Calculated properties

crystal	case	method	remark	defect-induced O 1s core-level binding-energy shift without final-state effects, for an individual atom 4.2 Å from the defect centre [eV]
SiO2 on Si(110)	Si dangling bond (backed by three O) (charge 0; spin moment 1 μB; 4.3 Å into the amorphous SiO2 from the interface; nearest its centre are Si at 0.0 Å, O at 1.6 Å and O at 1.6 Å) in a stack	PBEsol on HSE06 geometries	atoms' shifts narrowly missed their lab check; one small model of the interface	0.00